- InBAl2Sb4 (Pmm2), neutral antimony-on-aluminum antisite defect, cell size N_atoms = 32: GGA-PBEsol mean outward relaxation of the nearest neighbours around the defect 0.255 angstrom, maximum atomic displacement in the host lattice 0.658 angstrom
- ordered W0.25Mo0.75Te2 (Pmm2), neutral tellurium vacancy (site 2 of 4), cell size N_atoms = 24: rev-vdW-DF2 mean outward relaxation of the nearest neighbours around the defect -0.147 angstrom, maximum atomic displacement in the host lattice 0.191 angstrom
- ordered HfSnS1.5Se2.5 (Pm), neutral selenium vacancy (site 4 of 5), cell size N_atoms = 24: r2SCAN+D3(BJ) mean outward relaxation of the nearest neighbours around the defect 0.104 angstrom, maximum atomic displacement in the host lattice 0.407 angstrom
- GaAlN2 (C222), neutral Ga-on-Al antisite, under -1.5% of biaxial strain in the (110) plane ({100} on the underlying cubic axes), 32-atom cell: GGA-PBEsol mean outward relaxation of the nearest neighbours around the defect 0.047 angstrom, maximum atomic displacement in the host lattice 0.047 angstrom
- SrGa2Al2 (Imm2), neutral gallium vacancy (5-fold site), cell size N_atoms = 25: GGA-PBEsol mean outward relaxation of the nearest neighbours around the defect -0.272 angstrom, maximum atomic displacement in the host lattice 0.355 angstrom
- ordered GeS0.5Te0.5 (Cm), neutral tellurium vacancy, cell size N_atoms = 36: GGA-PBE mean outward relaxation of the nearest neighbours around the defect -0.158 angstrom, maximum atomic displacement in the host lattice 0.596 angstrom
- Fe5Co3 (Im-3m), neutral Co vacancy, 32-atom cell: GGA-PBEsol mean outward relaxation of the nearest neighbours around the defect -0.071 angstrom, maximum atomic displacement in the host lattice 0.071 angstrom
- HfZrSn2S4Se4 (P3m1), neutral Se vacancy (site 3 of 4), 36-atom cell: rev-vdW-DF2 mean outward relaxation of the nearest neighbours around the defect 0.015 angstrom, maximum atomic displacement in the host lattice 0.590 angstrom
- HfWN2 (P-6m2), neutral tungsten-on-hafnium antisite defect, cell size N_atoms = 36: GGA-PBE mean outward relaxation of the nearest neighbours around the defect -0.080 angstrom, maximum atomic displacement in the host lattice 0.086 angstrom
- ordered GeS0.5Se0.25Te0.25 (Pm), neutral selenium vacancy, cell size N_atoms = 32: rVV10 mean outward relaxation of the nearest neighbours around the defect -0.459 angstrom, maximum atomic displacement in the host lattice 0.740 angstrom
- ordered W0.5Mo0.5Ge0.5Si1.5 (Amm2), neutral germanium vacancy, cell size N_atoms = 36: GGA-PBE mean outward relaxation of the nearest neighbours around the defect -0.067 angstrom, maximum atomic displacement in the host lattice 0.203 angstrom
- LaCu2 (P6/mmm), neutral copper vacancy, cell size N_atoms = 36: GGA-PBEsol mean outward relaxation of the nearest neighbours around the defect 0.010 angstrom, maximum atomic displacement in the host lattice 0.055 angstrom